formula & system & method & remark & electron barrier [eV] & hole barrier [eV] \\
\hline
antimony replacing silicon at the interface between Ti$_{5}$Si$_{3}$(0001) and Si(111) & 1.95×10¹⁴ atoms/cm² & r2SCAN meta-GGA & a lone dopant may differ; an idealized interface; this method failed its lab check & 0.30 & 0.48 \\
Nb$_{5}$Se$_{4}$(100) contact on cubic CdSe(110) & - & r2SCAN+rVV10 with HSE06 band edges & this method failed a lab check: a barrier's change between two metals on one substrate & -0.29 & 1.68 \\
Ta$_{2}$GaC(0001) contact on As$_{2}$Te$_{3}$(100) & - & r2SCAN+rVV10 with HSE06 band edges & this method failed a lab check: a barrier's change between two metals on one substrate & 0.34 & 0.32 \\
Ni3Ge on β-Ga2O3(001) & - & r2SCAN with HSE06 band edges & this method failed its lab check & 0.98 & 3.21 \\